DFT results

[r²SCAN] tetragonal Ni2CuTi (I4/mmm): room-temperature resistivity = 11 μΩ-cm
[GGA-PBEsol] rhombohedral NaLiSn2Br6 (R3): average volume per atom = 30 Å3/atom